Relaxed structures from a DFT study of the gas-phase insertion MoBr4 + SiF2 → Mo(SiBrF2)Br3

They can include metastable forms and fragments. Learned potentials proposed many of the starting structures.

A free molecule (4 Br, 2 F, 1 Mo and 1 Si atoms, triplet), relaxed in ωB97X-D3(BJ):
8
pbc="F F F"
Mo 0.767 1.069 -0.508
Br 2.566 -0.349 -1.043
Br -0.861 1.646 -2.105
Br 0.826 2.256 1.517
F 0.191 -1.428 1.678
Si -0.554 -0.724 0.461
F -1.943 -0.198 1.033
Br -0.991 -2.272 -1.032

A free molecule (4 Br, 2 F, 1 Mo and 1 Si atoms, singlet), relaxed in ωB97X-D3(BJ):
8
pbc="F F F"
Mo 0.732 1.194 -0.127
Br 2.745 0.058 -0.554
Br -0.644 2.008 -1.85
Br 0.3 1.91 2.063
F 0.022 -1.739 1.367
Si -0.551 -0.837 0.188
F -2.07 -0.541 0.555
Br -0.534 -2.053 -1.641

An intermediate (4 Br, 2 F, 1 Mo and 1 Si atoms, triplet), relaxed in ωB97X-D3(BJ):
8
pbc="F F F"
Mo 0.205 -0.427 -0.972
Br -0.816 -1.611 1.056
Br -1.108 1.252 -2.021
Br 2.478 0.25 -0.845
Br 0.043 -2.494 -2.254
F 0.834 0.839 2.337
Si -0.177 0.688 1.13
F -1.46 1.503 1.569

The reactants' complex (4 Br, 2 F, 1 Mo and 1 Si atoms, triplet), relaxed in ωB97X-D3(BJ):
8
pbc="F F F"
Mo 0.044 -0.646 -0.746
Br -0.832 -2.728 -0.058
Br -1.465 0.869 -1.738
Br 2.002 0.237 0.4
Br 1.193 -1.357 -2.702
F -0.138 2.446 1.397
Si 0.078 1.081 2.219
F -0.881 0.097 1.228
